| crystal | space group | functional | result |
|---|---|---|---|
| ZrGe | Pnma | r2SCAN+rVV10 | shear modulus 78 GPa; Young's modulus 196 GPa |
| tetragonal ordered Mg₀.₂Hg₀.₈Te | I-4 | r2SCAN+rVV10 | net moment 0.0 μB per atom |